Task: estimate the strained cells' levels (r2SCAN, without spin-orbit coupling) result for ordered GaSb0.5P0.5 (space group #122) (temperature: 600, bands: hse06, carriers: electrons, doping: 19).
Answer: conduction-band deformation potential 4.2 eV

Task: estimate the r2SCAN result for Ge2 Nb1 (space group #63).
Answer: E_form -0.2 eV/atom
Measurements on Ge2 Nb1 (hexagonal, P6222) find a formation enthalpy of -87.1 kJ/mol (298 K, derived from disproportionation temperature and thermodynamic data).

Q: What does r2SCAN give for Hf1 N6 Ti5 (space group #12)?
A: The magnetic moment is 0.0 μB/atom.

Q: What does r2SCAN+rVV10 give for ordered AgIn0.5Ga0.5Te2 (space group #121) (temperature: 300)?
A: The κ_L along c at 300 K (r2SCAN-BTE) is 1.11 W/m-K.

Q: What does r2SCAN, from the optical spectrum give for Co2 H12 La1 Sr3 (space group #224) (wavelength: 555, thickness: 200)?
A: The free-carrier plasma energy is 1.23 eV.

Task: estimate the r2SCAN result for pyrochlore Tl2Ru2O7.
Answer: G 82 GPa and Young's modulus 212 GPa

Q: What does a calculation of effective masses (r2SCAN on HSE06's structure, without spin-orbit coupling) give for HfAs2O7 (space group P63/m)?
A: The energy separation to the next band at the valence band maximum is 0.00 eV.

Q: What does HSE06 give for Lu4 O12 Zr3 (space group #2)?
A: The calculated minimum direct band gap is 5.97 eV.